## N(CH3)2_ads → CH3NCH2_ads + H_ads on silicon-terminated tetragonal WSi2(112)
harmonic transition-state theory on RPBE//rev-vdW-DF2 results
remark: the surface itself rearranges
log₁₀(k_−1/s⁻¹), reverse step, per site with θ = 1 for each reacting adsorbate, T = 300 °C: 5.5

## a-SiO2 with OH coverage of 4.1 nm⁻², Hf atom (in a molecule with no bond to the surface; bonded to O and 11 C) of intact adsorbed Hf(MeCp)2Me(OMe), surface coverage 0.69 nm⁻²
HSE06 ΔSCF on r2SCAN+rVV10 geometries results
remark: not checked against measurements; one small patch, and a learned potential made the glass; the surface is metastable, as it has a lower form; less sure for a transition metal in a compound
core-level Hf 4f7/2 binding-energy shift (relative to Hf bonded to O and 11 C in gaseous Hf(MeCp)2Me(OMe)): 0.47 eV

## Pt (space group Fm-3m), interstitial H, another low site, H next to 3 Pt, 1.71 Å from the nearest ideal Pt site
r2SCAN+rVV10 on rescaled r2SCAN geometries results
remark: not checked against measurements; run without spin, though r2SCAN would give the crystal moments
ΔE without ZPE vs. the lowest-energy r2SCAN site (H next to 4 Pt): 0.08 eV

## wurtzite BeO (space group P63mc), S on O's site
DFT-HSE06 results
nearest-neighbor S-O distance (charge state +4): 1.66 angstrom
displacement of S from the lattice site in charge state +4: 0.74 angstrom
nearest-neighbor S-O distance (charge state +2): 1.73 angstrom
displacement of S from the lattice site in charge state +2: 0.32 angstrom
nearest-neighbor S-Be distance (charge state +1): 1.95 angstrom
displacement of S from the lattice site in charge state +1: 0.02 angstrom

## Au (gold) (space group Fm-3m, #225), freestanding 4.05 nm (111) film, 17 monolayers, 300 K, transport along [10-1], projected onto atomic spheres
DFT-r2SCAN results
fraction of the ballistic conductance carried by layer 7 from the top: 5.9 %
fraction of the ballistic conductance carried by layer 8 from the top: 5.9 %
fraction of the ballistic conductance carried by layer 9 from the top: 5.9 %
fraction of the ballistic conductance carried by layer 10 from the top: 5.9 %
fraction of the ballistic conductance carried by layer 11 from the top: 5.9 %
fraction of the ballistic conductance carried by layer 12 from the top: 5.9 %

## non-crystalline In–Ga–Zn oxide with [In]:[Ga]:[Zn] = 3:1:1, In atom (neighbours O at 2.05, 2.09, 2.23, 2.23, 2.27 and 2.47 Å; nearest metal Ga at 3.23 Å), quenched, defect-free, sample ID 4
r2SCAN ΔSCF results
remark: not checked against measurements; a learned potential made the glass
In 3d core-level shift (CLS) from the mean In binding energy in the pristine film: -0.07 eV

## amorphous Al2O3 with 7.2 F per nm², MoF6 adsorbed, 1.11 nm² cell
rev-vdW-DF2//r2SCAN+rVV10 results
remark: not checked against measurements; a lower, reacted state exists; includes a rearrangement of the surface; one patch of a glass that a learned potential made; the slab has a lower form
adsorption energy for molecular (undissociated) adsorption, negative if favorable: -1.65 eV

## tetragonal (P42/nmc) ZrO2 with Lu on 3.12% of the cation sites and Nb on 3.12% of the cation sites, stress-free, one quasi-random Zr30LuNbO64 cell
DFT-PBEsol results
remark: not checked against measurements
average high-frequency dielectric constant ε∞: 5.59

## pair of neutral C and Fe atoms in vacuum, lowest state found, referenced to the free atoms
scalar-relativistic MP2 results
remark: not checked against measurements
interatomic potential energy U(r) at r = 0.1 Å: 11115.9 eV
interatomic potential energy U(r) at r = 0.125 Å: 7751.9 eV
interatomic potential energy U(r) at r = 0.15 Å: 5652.5 eV
interatomic potential energy U(r) at r = 0.2 Å: 3239.2 eV
interatomic potential energy U(r) at r = 0.25 Å: 1992.1 eV
interatomic potential energy U(r) at r = 0.3 Å: 1302.0 eV

## Zr substitutional at the Mo site of freestanding single-layer 2H-MoSe2
r2SCAN+rVV10 with spin–orbit coupling results
remark: such values missed their lab check
ε(-/2-) − Ev: 1.31 eV
Ec − ε(-/2-): 0.16 eV
defect level ε(-1/-2) with respect to the vacuum level: -4.17 eV

## gas-phase dissociation WCl5(PMe3)⁻ → WCl4(PMe3) + Cl⁻
ωB97M-V//ωB97X-D3(BJ) results
remark: not checked against measurements
ΔE_diss(0 K): 2.28 eV

## NaTaO3 perovskite, film orientation (001), biaxial strain -2%, space group Pnma (No. 62), pseudocubic frame with a ≤ b
DFT (LDA) results
remark: the same calculation in r2SCAN+rVV10 missed its lab check; r2SCAN+rVV10 missed a lab check of how strain shifts anatase's soft mode; the soft mode is very sensitive to the pseudopotentials
soft TO mode frequency for E ∥ a: 99 1/cm
soft-mode frequency (E ∥ b): 99 1/cm
soft-mode frequency ωs in the c direction: 53 1/cm
soft-mode share of the a-axis lattice permittivity: 0.27
soft-mode dielectric strength normalised to the sum over all polar phonons (E ∥ b): 0.27
soft-mode fraction of the ionic dielectric tensor component ε_ion,cc: 0.81